Computed values

DD-r²SCAN gives Ba on Hf's site next to F on O's site in monoclinic HfO2 (P21/c) (on the O site with 3 Hf neighbours at a mean 2.08 Å, net spin 1 μB at charge -2 and 0 μB at charge -3) (remark: it has rearranged away from the named sites; one charge is never the lowest (negative U); such values missed their lab check) an E_abs for electron photoemission to the conduction band from q = -3 (vertical) of 1.40 eV.

optB88-vdW//rev-vdW-DF2 predicts that the cyclic fragment cyclo[CH(SiH)CHCHCHCH] adsorbed at the Mo/Si-terminated (110) facet of tetragonal MoSi2 (remark: the same calculation in rev-vdW-DF2 missed its lab check) has an E_form (ref. SiH4(g), CH4(g), H2(g)) of 4.23 eV.

PBE0-D3(BJ)/SMD//B3LYP-D4 predicts that the aqueous cleavage of the Si-Ge bond of SiH2(GeH3)-GeH3 (a cluster model of SiGe) by HF2⁻ (4 further explicit waters, etchant at 1 mol/L, associative path) (remark: this method missed its lab check; ωB97M-V's barriers for Ge and SiGe are far above those from measured etch rates) has a Gibbs energy of activation at 25 °C taken as the largest increase from the reactants or any preceding minimum of 91.1 kJ mol⁻¹ and a log10 of the Eyring rate constant per bond (s⁻¹) at 25 °C and 1 M etchant of -3.2.

r²SCAN+rVV10 gives MgCp2 adsorbed on bare wurtzite ZnO(10-10) (coverage 0.75 per nm², intact) (remark: partly dissociated, with a bond stretched by over 18%) a net Bader charge of the adsorbate of 0.49 e and an E_vac(after adsorption) − E_vac(before adsorption) of -0.67 eV.